Calculations on the reaction Ca-O + H2 → Ca-H + H-O of one molecule with one Ca-O bond in amorphous phase of CaMgSi2O6 (one typical bond of length 2.47 Å, attacked Ca linked to 5 O, leaving O linked to 1 Si, 2 Mg and 1 Ca making 92°, 97° and 117° with the bond) with PBE0-D3(BJ) on r2SCAN+rVV10 geometries (remark: a learned potential made the glass) yield a computed Eg (Γ point, unreacted cell without the molecule) of 6.69 eV, a computed Γ-point band gap of the supercell in the pre-reaction complex of 6.77 eV, a computed Γ-point band gap of the cell at the transition state of 4.63 eV and a computed Γ-point band gap of the product supercell of 5.21 eV.
Calculations on the reaction Ge-S + H2 → Ge-H + H-S of one molecule with one Ge-S bond in amorphous phase of GeS2 (breaking one 2.25 Å bond, chosen for its low saddle-point energy, between an attacked Ge with 4 S ligands and a leaving S linking 2 Ge at an angle of 104°) with r2SCAN+rVV10 (remark: a learned potential made the glass; the molecule is no longer intact at the start) yield a computed Γ-point band gap of the supercell in the pre-reaction complex of 1.33 eV.
Calculations on the reaction Ti-O + H2 → Ti-H + H-O of one molecule with one Ti-O bond in amorphous SrTiO3 (at one 1.8 Å bond picked as typical, with the attacked Ti bonded to 4 O, and the leaving O to 1 Ti and 4 Sr at angles of 83°, 86°, 106° and 120° to the bond) with r2SCAN+rVV10 (remark: a learned potential made the glass) yield a computed Eg (Γ point, unreacted cell without the molecule) of 3.48 eV and a computed Γ-point band gap of the supercell in the pre-reaction complex of 3.49 eV.
Calculations on the reaction Si-CH3 + HBr → Si-Br + CH4 of one molecule with one Si-CH3 bond in porous low-k organosilicate glass (SiCOH) with two methyl groups per three Si atoms (simulated as Si27C18O45H54) (one typical bond, r = 1.84 Å, θ(Si–C–X) = 110°/111°/112°, nearest neighbors of attacked Si: 3 O and 1 C, of leaving C: 3 H and 1 Si) with r2SCAN+rVV10 (remark: the glass is a bond-switching model) yield a computed Eg (Γ point, unreacted cell without the molecule) of 6.24 eV, a computed Γ-point band gap of the supercell in the pre-reaction complex of 6.20 eV, a computed Γ-point band gap of the cell at the transition state of 3.76 eV and a computed Γ-point band gap of the product supercell of 6.20 eV.
With PBE0-D3(BJ) on r2SCAN+rVV10 geometries, we obtain for the reaction Si-CH3 + H2S → Si-SH + CH4 of one molecule with one Si-CH3 bond in Si30C10O55H30 model of organosilicate glass (SiCOH) with a methyl-to-silicon ratio of 1:3 (at one 1.84 Å Si–C linkage selected for a low-energy final state, target Si bonded to 3 O and 1 C, leaving C to 3 H and 1 Si, with Si–C–X angles of 110°, 111° and 112°) (remark: the glass is a bond-switching model) a computed Eg (Γ point, unreacted cell without the molecule) of 8.08 eV, a computed Γ-point band gap of the supercell in the pre-reaction complex of 6.43 eV, a computed Γ-point band gap of the cell at the transition state of 6.02 eV and a computed Γ-point band gap of the product supercell of 6.90 eV.
With r2SCAN+rVV10, we obtain for the reaction Si-N + HCl → Si-Cl + H-N of one molecule with one Si-N bond in hydrogenated amorphous silicon carbonitride (a-SiCN:H, 21 at.% H, Si46N32C26H28 cell) (at one 1.71 Å bond picked for a low transition state and as typical, with the attacked Si bonded to 1 H and 3 N, and the leaving N to 1 H and 2 Si at angles of 92° and 131° to the bond) (remark: the glass is a bond-switching model; this glass's gap and easiest reactions may be those of defects; the highest of 2 saddles; the attacked bond doesn't fully break) a computed Γ-point band gap of the cell at the transition state of 1.84 eV.
With PBE0-D3(BJ) on r2SCAN+rVV10 geometries, we obtain for the reaction C=C + HBr → C(Br)-CH of one molecule with one C=C bond in a-C:H network whose H atomic fraction is 36% (represented by C96H54) (at one 1.34 Å bond picked as typical, with the attacked C bonded to 1 H and 2 C, and the double bond's other C to 3 C at angles of 114° and 123° to the bond) (remark: the glass is a bond-switching model) a computed Eg (Γ point, unreacted cell without the molecule) of 4.30 eV and a computed Γ-point band gap of the product supercell of 4.29 eV.
With PBE0-D3(BJ) on r2SCAN+rVV10 geometries, we obtain for the reaction Si-O + H2 → Si-H + H-O of one molecule with one Si-O bond in densified vitreous SiO2 (breaking one 1.65 Å bond, chosen for its low saddle-point energy, between an attacked Si with 4 O ligands and a leaving O linking 2 Si at an angle of 123°) (remark: the glass is a bond-switching model) a computed Eg (Γ point, unreacted cell without the molecule) of 8.34 eV, a computed Γ-point band gap of the supercell in the pre-reaction complex of 8.39 eV, a computed Γ-point band gap of the cell at the transition state of 8.15 eV and a computed Γ-point band gap of the product supercell of 8.15 eV.
Calculations on the reaction Ga-O + HBr → Ga-Br + H-O of one molecule with one Ga-O bond in amorphous phase of Ga2O3 (attack at the Ga of one GaO6 unit, 2.01 Å bond taken as typical, leaving O shared by 3 Ga at 107° and 131° to this bond) with PBE0-D3(BJ) on r2SCAN+rVV10 geometries (remark: a learned potential made the glass) yield a computed Eg (Γ point, unreacted cell without the molecule) of 4.38 eV.
Calculations on the reaction Nb-O + HF → Nb-F + H-O of one molecule with one Nb-O bond in amorphous phase of Nb2O5 (for one 1.88 Å Nb–O bond selected for low product energy, attacked Nb coordinated by 5 O, leaving O by 2 Nb, Nb–O–Nb angle 99°) with PBE0-D3(BJ) on r2SCAN+rVV10 geometries (remark: a learned potential made the glass; the molecule splits at another bond first; the attacked bond doesn't fully break) yield a computed Γ-point band gap of the product supercell of 4.91 eV.
Calculations on the reaction Al-N + H2S → Al-SH + H-N of one molecule with one Al-N bond in amorphous phase of AlN (attack at the Al of one AlN4 unit, 1.87 Å bond taken as typical, leaving N shared by 3 Al at 110° and 114° to this bond) with PBE0-D3(BJ) on r2SCAN+rVV10 geometries (remark: a learned potential made the glass) yield a computed Eg (Γ point, unreacted cell without the molecule) of 4.45 eV.
Calculations on the reaction Ge-Se + HF → Ge-F + H-Se of one molecule with one Ge-Se bond in amorphous phase of GeSe (breaking one 2.55 Å bond, chosen for its low saddle-point energy, between an attacked Ge with 2 Se ligands and a leaving Se linking 2 Ge at an angle of 107°) with PBE0-D3(BJ) on r2SCAN+rVV10 geometries (remark: a learned potential made the glass; the attacked bond doesn't fully break) yield a computed Γ-point band gap of the cell at the transition state of 1.91 eV and a computed Γ-point band gap of the product supercell of 1.89 eV.
Calculations on the reaction Si-O + NH3 → Si-NH2 + H-O of one molecule with one Si-O bond in amorphous phase of La2Si2O7 (attack on Si with 4 O ligands, at one bond of length 1.62 Å selected for a low TS, leaving O attached to 1 Si and 2 La at 85° and 125° relative to the bond) with PBE0-D3(BJ) on r2SCAN+rVV10 geometries (remark: a learned potential made the glass) yield a computed Eg (Γ point, unreacted cell without the molecule) of 6.68 eV, a computed Γ-point band gap of the supercell in the pre-reaction complex of 6.80 eV and a computed Γ-point band gap of the product supercell of 6.60 eV.
Calculations on the reaction W-O + H2S → W-SH + H-O of one molecule with one W-O bond in amorphous phase of WO3 (at one 1.7 Å bond picked for a low transition state, with the attacked W bonded to 4 O, and the leaving O to 1 W) with PBE0-D3(BJ) on r2SCAN+rVV10 geometries (remark: a learned potential made the glass; its cells are open ones, with large voids; the attacked bond doesn't fully break) yield a computed Γ-point band gap of the cell at the transition state of 3.53 eV and a computed Γ-point band gap of the product supercell of 3.53 eV.
Calculations on the reaction Si-Si + CH3OH → Si-OCH3 + H-Si of one molecule with one Si-Si bond in hydrogenated amorphous silicon carbide (SiC:H) with 42% H (modelled as Si40C44H60) (at one 2.47 Å bond picked as typical, with the attacked Si bonded to 3 C and 1 Si, and the leaving Si to 3 C and 1 Si at angles of 94°, 119° and 126° to the bond) with PBE0-D3(BJ) on r2SCAN+rVV10 geometries (remark: the glass is a bond-switching model) yield a computed Eg (Γ point, unreacted cell without the molecule) of 4.67 eV, a computed Γ-point band gap of the supercell in the pre-reaction complex of 4.72 eV, a computed Γ-point band gap of the cell at the transition state of 4.72 eV and a computed Γ-point band gap of the product supercell of 4.76 eV.
With PBE0-D3(BJ) on r2SCAN+rVV10 geometries, we obtain for the reaction Si-O + HCl → Si-Cl + H-O of one molecule with one Si-O bond in amorphous phase of Hf2Si2O5N2 (at one 1.6 Å bond picked for a low transition state and for a low product, with the attacked Si bonded to 3 O and 1 N, and the leaving O to 1 Si and 1 Hf at an angle of 137° to the bond) (remark: a learned potential made the glass) a computed Eg (Γ point, unreacted cell without the molecule) of 4.96 eV and a computed Γ-point band gap of the supercell in the pre-reaction complex of 4.98 eV.
Calculations on the reaction Si-O + HCl → Si-Cl + H-O of one molecule with one Si-O bond in amorphous phase of HfSiO4 (for one 1.6 Å Si–O bond selected for low product energy, attacked Si coordinated by 4 O, leaving O by 2 Si, Si–O–Si angle 130°) with PBE0-D3(BJ) on r2SCAN+rVV10 geometries (remark: a learned potential made the glass; the molecule splits at another bond first; the attacked bond doesn't fully break) yield a computed Γ-point band gap of the product supercell of 6.86 eV.
With PBE0-D3(BJ) on r2SCAN+rVV10 geometries, we obtain for the reaction Zn-O + HCl → Zn-Cl + H-O of one molecule with one Zn-O bond in amorphous phase of ZnSnO3 (attack on Zn in one ZnO4 unit, breaking a representative 1.93 Å bond to O with 3 Zn and 1 Sn neighbors at 110°, 119° and 126° to that bond) (remark: a learned potential made the glass) a computed Eg (Γ point, unreacted cell without the molecule) of 3.16 eV.
With PBE0-D3(BJ) on r2SCAN+rVV10 geometries, we obtain for the reaction Si-Si + CH3OH → Si-OCH3 + H-Si of one molecule with one Si-Si bond in amorphous Si:H at 10 at.% H concentration (cell composition H12Si108) (reaction at one typical bond 2.38 Å long, with 4 Si around the attacked silicon and 4 Si around the outgoing one, whose remaining bonds lie 96°, 110° and 131° from the reacting bond) (remark: a learned potential made the glass) a computed Eg (Γ point, unreacted cell without the molecule) of 2.23 eV and a computed Γ-point band gap of the supercell in the pre-reaction complex of 2.24 eV.
With PBE0-D3(BJ) on r2SCAN+rVV10 geometries, we obtain for the reaction P=O + H2 → P(H)-OH of one molecule with one P=O bond in borophosphosilicate glass with a 3:2:14 molar ratio of boron to phosphorus to silicon (model composition Si28B6P4O75) (at one 1.46 Å bond picked for a low transition state, with the attacked P bonded to O at 1.46, O at 1.55, O at 1.57 and O at 1.57 Å, and the double bond's O to 1 P) (remark: the glass is a bond-switching model; the highest of 2 saddles; a higher saddle may lie on the way) a computed Γ-point band gap of the cell at the transition state of 7.61 eV.
With PBE0-D3(BJ) on r2SCAN+rVV10 geometries, we obtain for the reaction Si-O + HCl → Si-Cl + H-O of one molecule with one Si-O bond in amorphous MgSiO3 (at one 1.57 Å bond picked for a low transition state, with the attacked Si bonded to 4 O, and the leaving O to 1 Si and 1 Mg at an angle of 117° to the bond) (remark: a learned potential made the glass) a computed Eg (Γ point, unreacted cell without the molecule) of 6.20 eV.